1. gaseous Ta(SiH3)Cl4, name: tetrachloro(silyl)tantalum: G0W0@ωB97X-D3(BJ)//ωB97X-D3(BJ) (remark: not checked against measurements) ionisation energy of occupied level 13, counted from the highest, degenerate levels grouped 25.0 eV, ionisation energy of occupied level 14, counted from the highest, degenerate levels grouped 25.6 eV
2. gaseous NiCpH, name: (cyclopentadienyl)hydridonickel: G0W0@ωB97X-D3(BJ)//ωB97X-D3(BJ) (remark: not checked against measurements) ionisation energy of occupied level 13, counted from the highest, degenerate levels grouped 13.5 eV, ionisation energy of occupied level 14, counted from the highest, degenerate levels grouped 13.5 eV, ionisation energy of occupied level 15, counted from the highest, degenerate levels grouped 13.6 eV, ionisation energy of occupied level 16, counted from the highest, degenerate levels grouped 14.1 eV, ionisation energy of occupied level 17, counted from the highest, degenerate levels grouped 14.1 eV, ionisation energy of occupied level 18, counted from the highest, degenerate levels grouped 14.1 eV
3. gaseous VOCl2, name: dichlorooxovanadium: G0W0@ωB97X-D3(BJ)//ωB97X-D3(BJ) (remark: not checked against measurements) ionisation energy of occupied level 13, counted from the highest, degenerate levels grouped 29.2 eV
4. gaseous Zn(NMe2), name: (dimethylamido)zinc: G0W0@ωB97X-D3(BJ)//ωB97X-D3(BJ) (remark: not checked against measurements) ionisation energy of occupied level 13, counted from the highest, degenerate levels grouped 16.9 eV, ionisation energy of occupied level 14, counted from the highest, degenerate levels grouped 19.8 eV, ionisation energy of occupied level 15, counted from the highest, degenerate levels grouped 22.6 eV, ionisation energy of occupied level 16, counted from the highest, degenerate levels grouped 26.9 eV